{"formula": "shorted MIM capacitor with a wurtzite GaN(0001) layer and SrNbO₃(001) electrodes (NbO₂ termination)", "case": "8 cation planes, cubic perovskite SrNbO₃ electrodes pseudomorphically strained to the film, single domain", "xc": "r2SCAN+rVV10", "remark": "not checked against measurements; an interface reacted", "mid-film out-of-plane polarization as a fraction of the bulk value [%]": 100}
{"formula": "hafnon (HfSiO₄)", "case": "complex formed by a substitutional Ti impurity at the Hf site and a Si-on-Hf antisite defect (TiHf–SiHf), charge +1, spin 1/2, about C1 symmetry, nucleus: Si with 5 O at 1.72 to 1.85 Å and 1 Si at 2.53 Å, part of the defect, 3.05 Å from the atom with the most spin", "xc": "DD-PBE0 on HSE06 geometries", "remark": "the isotropic part lacks core polarization", "²⁹Si isotropic hyperfine coupling constant [MHz]": 1.75, "axial component b of the ²⁹Si hyperfine tensor (A∥ = a + 2b) [MHz]": -0.43}
{"formula": "wurtzite GaN", "sg": "P63mc", "case": "Li on Ga's site next to Mg on Ga's site, in its lowest form at each charge", "xc": "DFT-r2SCAN", "remark": "the pair may not be bound; not checked against measurements", "charge-state -2 relaxation volume, Fermi level pinned to the valence band edge [Å3]": 5.0, "charge-state -2 relaxation volume, Fermi level pinned to the conduction band edge [Å3]": -6.4, "change in formation energy per unit tensile biaxial strain in the (001) plane for charge state -2 with the Fermi level at the valence band maximum [meV/%]": -104, "strain derivative of the defect formation energy for uniaxial stress along [100] (tensile strain positive), charge state -2, E_F at the VBM, minimum over defect orientations [meV/%]": -36, "max. dE_f/dε over orientations (uniaxial stress ∥ [100], tensile ε > 0, q = -2, E_F = E_VBM) [meV/%]": -33}
{"formula": "C", "sg": "Fd3̄m, cubic", "case": "Al substitutional (AlC), defect charge +1, spin magnetic moment 2 μ_B", "xc": "PBEsol (partly with r2SCAN force constants) + T-matrix", "remark": "not checked against measurements; leaves out scattering by the defect's spin or reorientation; rough, as its spin state depends on the k-points", "lowest resonant phonon-scattering frequency, sharp or broad, from the scattering phase shifts [THz]": 10}
{"formula": "third transition structure for aqueous oxidation of the Ga-Sb bond in Ga(OH)₂(H₂O)-SbH₂ (GaSb cluster) by Br₂", "case": "3 further explicit waters, etchant at 1 mol/L, multistep oxidation; at this point: Ga-Sb breaks", "xc": "ωB97M-V/SMD//B3LYP-D4", "Ga-Sb Wiberg bond order (bond to the leaving group)": 0.33, "IAO atomic charge at the Ga centre [e]": 1.27, "q_IAO(leaving Sb) [e]": 0.67}
{"formula": "amorphous Si2N2O with 1.7 NH2, 3.4 OH and 3.4 NH per nm²", "case": "etch step (*NH)(*O)SiF2 + HCl(g) → (*NH)SiClF2 + *OH (HCl breaking the Si-O back bond; once the site has reacted with 1 HF), at the Si that starts bonded to F at 1.58, F at 1.60, O at 1.62 and N at 1.68 Å, whose 1.62 Å bond breaks, 1.18 nm² cell", "xc": "HSE06-D3(BJ)//r2SCAN+rVV10", "remark": "one patch of a glass that a learned potential made; one site of one small amorphous model; the surface is metastable, as it has a lower form", "theoretical E_g of the thin slab before reaction, surface states included [eV]": 5.13, "slab HOMO energy vs. vacuum before the reaction step [eV]": -6.18, "vacuum-referenced lowest unoccupied eigenvalue of the slab prior to the step [eV]": -1.05}
{"formula": "BN", "sg": "F4̄3m, cubic", "case": "substitutional Mg impurity at the B site (MgB), charge 0, spin 1/2, about C3v symmetry, nucleus: B with 4 N at 1.50 to 1.59 Å, 3.23 Å from the atom with the most spin, mean of 6 alike", "xc": "DFT-HSE06", "remark": "in a test radical the isotropic part was over 25% off the all-electron value", "a_iso(¹¹B) [MHz]": -1.83, "¹¹B anisotropic hyperfine constant b (A∥ = a + 2b) [MHz]": 0.38}
{"formula": "H/Si(110) at a coverage of one H on every top-layer Si atom", "case": "etch step (*Si)SiF3 → *SiF + SiF2(g) (SiF2 leaving; once the site has reacted with 2 HF), 1.25 nm² supercell", "xc": "RPBE//r2SCAN+rVV10", "remark": "r2SCAN+rVV10 missed its lab check on barriers; a lower path may exist", "E_a [eV]": 1.51}
{"formula": "P at the Σ11 (113)[1-10] symmetric tilt grain boundary in fcc Ag", "case": "one solute atom per 0.70 nm²", "xc": "RPBE", "remark": "only its sign in r2SCAN was checked against measurements", "free-surface minus interface segregation energy per solute atom (Rice-Wang, negative = embrittling), with the most stable site on either fracture surface [eV]": -0.55}
{"formula": "gaseous BMe2I", "case": "name: iododimethylborane", "xc": "binary-encounter-Bethe (BEB) theory on G0W0 levels//ωB97X-D3(BJ)", "remark": "not checked against measurements", "electron kinetic energy at the ionisation cross-section peak (E_peak) [eV]": 62}
{"formula": "isolated Na adatom on the bare RuAl(110) surface", "xc": "rev-vdW-DF2", "minimum adatom–Ru distance in the ground-state adsorption geometry [angstrom]": 3.00, "adsorption height at the most stable site, measured from the clean surface's topmost atom [angstrom]": 2.56, "QTAIM (Bader) charge at the minimum-energy site [e]": 0.76, "adatom local spin magnetic moment, magnitude, by Hirshfeld analysis at the energetically most favourable site [μB]": 0.00}
{"formula": "hydroxyl-terminated bixbyite Y₂O₃(111) with 3.1 bridging OH groups per square nanometer", "case": "C atom (in C2H5O; bonded to 3 H and C) of reacted EtOH (split into C2H5O (on Y) and H (on O)), adsorption density 0.52 nm⁻²", "xc": "PBEsol ΔSCF on r2SCAN+rVV10 geometries", "remark": "not checked against measurements; other products may be lower", "ΔE_B(C 1s) vs. CH3CH2OH(g) (C atom bonded to 3 H atoms and to C) [eV]": -1.73}
{"formula": "twofold-coordinated N with a dangling bond (bonded to two Si) near the Si₂N₂O/Si(001) interface", "case": "4.7 Å into the amorphous Si2N2O from interface 2, total charge 0, reaction: N• + H2 → N-H + H", "xc": "DFT-HSE06", "remark": "one path at one site in one model; the released atom ends up bonded, not free; r2SCAN's zero-point terms may not suit the hybrids; not checked against measurements", "TS energy referenced to the separated reactants, neutral dangling bond and gas-phase H₂ [eV]": 0.80}
{"formula": "clean Rh(100) surface after uptake of 13.9 I atoms/nm²", "case": "reaction I(g) → I(surface), surface unit cell of 1.15 nm²", "xc": "RPBE//r2SCAN+rVV10", "remark": "r2SCAN+rVV10 missed its lab check; a rebuilt layer, which a real surface needn't reach; r2SCAN+rVV10's magnetism here may be an artefact", "mean differential reaction energy over the range from zero to this coverage [eV]": -1.64}
{"formula": "shorted capacitor of tetragonal (P4mm) BaTiO3 (001) between Ru(0001) electrodes", "case": "11 cation planes thick, ending in TiO2, hcp Ru strained to fit the film, abrupt single-domain model, at the interface that the polarization points away from", "xc": "r2SCAN+rVV10", "remark": "not checked against measurements", "area-normalised count of contacts from film oxygen to electrode ruthenium [per nm²]": 12.7, "shortest O(film)–Ru(electrode) distance [angstrom]": 2.13, "mean interfacial bond length between film O and electrode Ru [angstrom]": 2.21, "area-normalised count of contacts from film titanium to electrode ruthenium [per nm²]": 27.6, "shortest Ti(film)–Ru(electrode) distance [angstrom]": 2.49, "mean interfacial bond length between film Ti and electrode Ru [angstrom]": 3.03}
{"formula": "the aqueous cleavage of the In-N bond of InF2(H2O)-NHIn(OH)2(H2O) (a cluster model of InN) by OH⁻", "case": "3 further explicit waters, etchant at 1 mol/L, hydrolysis", "xc": "r2SCAN-D4/SMD//B3LYP-D4", "remark": "this method missed its lab check; the metal has fewer neighbors than in many solids, so may react far more easily than its film; the metal may hold too few waters; ωB97M-V's barriers on metals are below measured ones; forms with a further bridge, which can be much lower, were left out", "activation free energy at 25 °C (largest rise from the reactants or any earlier minimum) [kJ mol⁻¹]": 58.5, "per-bond log10 TST rate (rate in s⁻¹) for 1 M etchant at T = 25 °C": 2.5}